Simulation summary

- MgZn4Te5 (space group I-4m2): MACE-MPA-0 (machine-learned potential) volume 30.8 Å³ per atom
- pyrite-type ruthenium diselenide: PET-OMAD-S (machine-learned potential) shear modulus (Hill average) 100.9 GPa, Young's modulus (Hill average) 245.4 GPa, elastic constant C11 314.3 GPa, elastic constant C12 58.89 GPa, elastic constant C44 86.15 GPa, Poisson's ratio (Hill average) 0.216
- YCuSTe (space group R-3m): r2SCAN+D3(BJ) (remark: doubtful) mean electron mass 0.50 electron masses
- VSbO5 (space group P4/nmm): PBEsol+U+D3(BJ)-ATM (remark: doubtful: it relaxed to a cell whose proportions differ from the given one's by over 8%) lowest optical phonon at the zone centre (negative if imaginary) -100.6 cm⁻¹, mean electronic relative permittivity 5.420, long-wavelength refractive index (mean over directions) 2.328
- Hf3ZrV4Sn4 (space group Amm2): PBEsol energy of formation -0.26 eV per atom
- TaZr4Zn3 (space group P4/mmm): PBEsol density of states within about 0.2 eV of the Fermi level 0.744 states/eV per atom, shear modulus (Hill average) 32.65 GPa, Young's modulus (Hill average) 89.73 GPa, elastic constant C11 139.1 GPa, elastic constant C12 127.6 GPa, elastic constant C13 102.6 GPa
- Ag4RhCu (space group I422): PBEsol (remark: without LO-TO splitting) top optical phonon 298 cm⁻¹
- K3LaY2Te6 (space group C2/m): PBEsol transverse speed of sound in a polycrystal 1.911 km/s, elastic Debye temperature 192.4 K, hole mass (harmonic mean over directions) 0.362 m_e
- scandium aluminate (space group R-3): r2SCAN density 3.956 g/cm³, mean distance to the nearest neighbour 1.919 Å, lattice constant a 5.036 Å, lattice constant c 13.76 Å, mean distance from the Sc site to its 6 nearest neighbours 2.129 Å [lab value: ScAlO3 (perovskite, Pnma): density 4.28 g/cm³]
- β-SeO2 (space group Pmc21), +1.6% biaxial strain in the (001) plane: rVV10 energy relative to the unstrained cell 1.570 meV/atom, mean in-plane stress, positive in tension 1.060 GPa
- LuTaSe4 (space group P2/c): HSE06 lattice constant a 6.470 Å, lattice constant b 6.941 Å, lattice constant c 6.725 Å, density 7.593 g/cm³, mean distance to the nearest neighbour 2.560 Å, β of the conventional cell 103.4 °
- Zr2Fe2Al (space group Immm), uniaxially strained by +1.5% along [100]: r2SCAN longest distance from Al to its first shell of neighbours 2.568 Å, mean transverse strain -0.516 %
- LaLuV2O8 (space group I-4m2), (001) in-plane biaxial strain of +0.5%: PBEsol volume 13.9 Å³ per atom
- CdZn3GeO6 (space group R3m): SevenNet-0+D3(BJ) (machine-learned potential) (remark: doubtful: the cell is unstable against strain in DFT) elastic constant C11 128.6 GPa, elastic constant C12 162.8 GPa, elastic constant C13 111.6 GPa, elastic constant C33 256.7 GPa, elastic constant C44 24.99 GPa
- wurtzite beryllium telluride, (11-20) in-plane biaxial strain of -0.75%: r2SCAN volume 22.4 Å³ per atom
- Ca2CdO3 (space group P-3m1), with the lattice vectors of Ca2MgO3: DD-RSH-CAM calculated band gap 5.85 eV
- K3BiF6 (space group R3): SCAN+rVV10 (remark: doubtful) hole mass (harmonic mean over directions) 6.815 m_e
- V2B3 (space group Cmcm), (001) in-plane biaxial strain of +2%: r2SCAN calculated band gap 0.00 eV
- Mg5ZnTe6 (space group P31m): PET-OMat-S+D3(BJ) (machine-learned potential) shear modulus (Hill average) 12.05 GPa, Young's modulus (Hill average) 32.82 GPa, highest zone-centre vibration of the computed cell 267.6 cm⁻¹, energy of mixing from ZnTe and MgTe in the P63mc structure 7.448 meV/atom, Poisson's ratio (Hill average) 0.362, longitudinal speed of sound in a polycrystal 3.688 km/s
- hafnium disilicide (space group P6222): r2SCAN (remark: without LO-TO splitting) top optical phonon 350 cm⁻¹
- Ir5Cu (space group P4/mmm): r2SCAN volume 13.8 Å³ per atom
- Pb3Hf2SnO9 (space group P3m1): r2SCAN calculated band gap 3.55 eV
- BeCu2SnSeS3 (space group P1): PBEsol calculated smallest direct gap 0.404 eV
- boron nitride (space group P-6m2), at 4.5 gigapascals: HSE06+BSE (remark: doubtful: the result may have an error that comes from the set-up or the analysis) energy of the lowest bright exciton 5.201 eV